DFT results

MgZnO2 (Pmc2₁) with Sb replacing 3.12% of the Mg atoms, a dopant density of 6.6×10²⁰ cm⁻³, neutral dopants arranged periodically in an ordered alloy, fixed undoped r2SCAN cell, without spin-orbit interaction | TASK on r²SCAN geometries (remark: the same calculation in HSE06 missed its lab check) | optical (conductivity) effective mass of electrons in the a direction (undoped host, RBA, same carrier density) 0.446 m_e | optical mass for E ∥ b in the rigid-band model of the undoped crystal at matched electron density 0.473 m_e | electron optical mass parallel to c for the rigid-band host at equal carrier concentration 0.458 m_e